Calculations on the Ag-Cu-Sn compound Ag3Cu3Sn2 in Pm with r2SCAN yield a density of states within about 0.2 eV of the Fermi level of 0.243 states/eV per atom.
Calculations on the Ni-Cu-Al compound NiCu3Al3 in Cm with rSCAN yield a density of states within about 0.2 eV of the Fermi level of 0.228 states/eV per atom.
Calculations on yttrium titanium oxide (Y3TiO6) in P-62m (biaxial ε∥ = +0.75%, (0001) plane) with LDA yield a density of states within about 0.2 eV of the Fermi level of 0.467 states/eV per atom, a spin polarisation near the Fermi level of 64.92 % and a largest spin moment on one atom of 0.638 μB.
With LDA, we obtain for ruthenium nickel germanide (RuNiGe2) in P21/m (biaxial ε∥ = -1.2%, (001) plane) a density of states within about 0.2 eV of the Fermi level of 0.397 states/eV per atom, an energy relative to the unstrained cell of 3.209 meV/atom and a mean in-plane stress, positive in tension of -3.213 GPa.
With r2SCAN, we obtain for AuGaNI in R3m a density of states within about 0.2 eV of the Fermi level of 0.293 states/eV per atom.
Calculations on cesium gallium rhenium oxide (CsGaRe2O6) in P4/mmm with PBEsol yield a density of states within about 0.2 eV of the Fermi level of 0.582 states/eV per atom and a spin polarisation near the Fermi level of -15.24 %.
With PBE+D3(BJ), we obtain for Na2ZnSiSe4 in P-3m1 (remark: doubtful) a density of states within about 0.2 eV of the Fermi level of 0.459 states/eV per atom.
With rVV10, we obtain for a two-dimensional crystal of SnSeTe a density of states within about 0.2 eV of the Fermi level of 0.352 states/eV per atom.
Calculations on the Na-Sr-Ga compound NaSrGa6 in P4/mmm with PBE yield a density of states within about 0.2 eV of the Fermi level of 0.450 states/eV per atom.
With RPBE, we obtain for TaNbN2 in P-6m2 a density of states within about 0.2 eV of the Fermi level of 0.070 states/eV per atom.
With PBE, we obtain for the Mn-Fe-Pd-Ni compound MnFePd3Ni3 in P-4m2 a density of states within about 0.2 eV of the Fermi level of 0.686 states/eV per atom, a spin polarisation near the Fermi level of -55.00 % and a largest spin moment on one atom of 3.601 μB.
Calculations on lutetium zirconium sulfide (Lu3ZrS4) in Pm-3m with PBEsol (remark: doubtful) yield a density of states within about 0.2 eV of the Fermi level of 0.548 states/eV per atom.
With r2SCAN, we obtain for hafnium zirconium titanium selenide (HfZrTiSe6) in P3m1 a density of states within about 0.2 eV of the Fermi level of 0.373 states/eV per atom.
With WC, we obtain for the Ni-Sn compound NiSn4 in Ccce (remark: doubtful) a density of states within about 0.2 eV of the Fermi level of 0.388 states/eV per atom.
With PBE, we obtain for ruthenium antimonide (Ru3Sb4) in C2/m a density of states within about 0.2 eV of the Fermi level of 0.570 states/eV per atom.
With PBE, we obtain for lithium niobium osmium sulfide (Li2NbOsS6) in R-3 (under 2 GPa) a density of states within about 0.2 eV of the Fermi level of 0.695 states/eV per atom.
With WC, we obtain for CoNi3SiGe3 in Pm (+2.25% shear strain between [100] and [010]) a density of states within about 0.2 eV of the Fermi level of 0.301 states/eV per atom.
Calculations on hafnium tantalum carbide (Hf2Ta3C5) in R-3m (ε_[1-100] = -0.5%, uniaxial) with PW91 yield a density of states within about 0.2 eV of the Fermi level of 0.254 states/eV per atom.
Calculations on Pb4CCl4 in I4/mmm with revTPSS (remark: doubtful) yield a density of states within about 0.2 eV of the Fermi level of 0.275 states/eV per atom.
With r2SCAN, we obtain for B1-MoN in Fm-3m a density of states within about 0.2 eV of the Fermi level of 0.834 states/eV per atom and a mean Fermi velocity of 6.077 10⁵ m/s.
Calculations on the Ag-Sn compound Ag3Sn in Fm-3m with LAK yield a density of states within about 0.2 eV of the Fermi level of 0.214 states/eV per atom and a mean Fermi velocity of 12.69 10⁵ m/s.
With PW91, we obtain for the Mg-Lu-Al compound MgLu2Al in Fm-3m a density of states within about 0.2 eV of the Fermi level of 0.591 states/eV per atom and a mean Fermi velocity of 4.064 10⁵ m/s.
With PBEsol, we obtain for La2PdCoSi4 in Amm2 a density of states within about 0.2 eV of the Fermi level of 0.364 states/eV per atom.
With vdW-DF-cx, we obtain for tantalum hafnium selenide (TaHfSe4) in P-6m2 a density of states within about 0.2 eV of the Fermi level of 0.530 states/eV per atom.
With AM05, we obtain for the Sr-Al compound SrAl4 in I4/mmm a density of states within about 0.2 eV of the Fermi level of 0.258 states/eV per atom.
With PBEsol, we obtain for alpha-titanium a density of states within about 0.2 eV of the Fermi level of 1.067 states/eV per atom and a mean Fermi velocity of 2.747 10⁵ m/s.
With PBEsol, we obtain for AsTe in Fm-3m (biaxial ε∥ = -0.5%, (001) plane) a density of states within about 0.2 eV of the Fermi level of 0.516 states/eV per atom, a mean Fermi velocity of 15.20 10⁵ m/s, an energy relative to the unstrained cell of 0.664 meV/atom and a mean in-plane stress, positive in tension of -0.849 GPa.
Calculations on tantalum nickel silicide (TaNiSi) in F-43m with PBEsol yield a density of states within about 0.2 eV of the Fermi level of 0.720 states/eV per atom, a mean Fermi velocity of 3.859 10⁵ m/s, a shear modulus (Hill average) of 79.33 GPa, a Young's modulus (Hill average) of 210.5 GPa, an elastic constant C11 of 305.4 GPa and an elastic constant C12 of 151.5 GPa.
Calculations on mercury antimonide (Hg4Sb) in R-3m (in the unit cell of Hg4As) with PBE yield a density of states within about 0.2 eV of the Fermi level of 0.448 states/eV per atom.
Calculations on InGa2Bi3 in P3m1 (+0.8% biaxial strain in the (0001) plane) with PBEsol yield a density of states within about 0.2 eV of the Fermi level of 0.124 states/eV per atom, an energy relative to the unstrained cell of 0.951 meV/atom and a mean in-plane stress, positive in tension of 0.561 GPa.
Calculations on AgAs3 in Pm-3m with PBEsol yield a density of states within about 0.2 eV of the Fermi level of 0.629 states/eV per atom.
Calculations on the Li-Pb-In compound Li2PbIn in Fm-3m with PBEsol+D3(BJ) (remark: doubtful) yield a density of states within about 0.2 eV of the Fermi level of 0.308 states/eV per atom and a mean Fermi velocity of 11.53 10⁵ m/s.